Simulation summary

With r²SCAN, we obtain for orthorhombic PbPtAl2Ca in Fmm2, no. 42 a D(E) averaged from about 0.4 eV below to about 0.4 eV above E_F of 0.316 states/eV per atom and a frequency of the highest optical mode at Γ in the computed cell of 362.4 cm⁻¹. Calculations on cubic elemental chromium (Cr) in Pm-3n, no. 223 with HSE06 yield a D(E) averaged from about 0.4 eV below to about 0.4 eV above E_F of 0.361 states/eV per atom. With HSE06, we obtain for La3CuNi in Cmcm a D(E) averaged from about 0.4 eV below to about 0.4 eV above E_F of 0.860 states/eV per atom and a frequency of the highest optical mode at Γ in the computed cell of 119.9 cm⁻¹. With r²SCAN, we obtain for orthorhombic Zn3VNb2Ti6 in Cmmm, no. 65 (+1.2% biaxial strain parallel to (001)) a D(E) averaged from about 0.4 eV below to about 0.4 eV above E_F of 1.270 states/eV per atom, a strain energy per atom of 2.244 meV/atom and an average in-plane normal stress (+ tensile, − compressive) of 1.603 GPa. With r²SCAN, we obtain for monoclinic AlAgSr2 in C2, no. 5 a D(E) averaged from about 0.4 eV below to about 0.4 eV above E_F of 0.744 states/eV per atom. Calculations on tetragonal Ru2LaSi2N in I4/mmm, no. 139 with r²SCAN yield a D(E) averaged from about 0.4 eV below to about 0.4 eV above E_F of 0.322 states/eV per atom. With r²SCAN, we obtain for orthorhombic BiHf2Zn2Sb in Imma, no. 74 a D(E) averaged from about 0.4 eV below to about 0.4 eV above E_F of 0.377 states/eV per atom, a frequency of the highest optical mode at Γ in the computed cell of 182.2 cm⁻¹ and a mixing energy relative to ZnHfBi and ZnHfSb in the P4/nmm structure of 5.880 meV/atom. Calculations on cubic AgCuP in F-43m, no. 216 with r²SCAN yield a D(E) averaged from about 0.4 eV below to about 0.4 eV above E_F of 0.419 states/eV per atom, a frequency of the highest optical mode at Γ in the computed cell of 284.4 cm⁻¹ and a mixing energy relative to Cu2P and Ag2P in the Fm-3m structure of 99.73 meV/atom.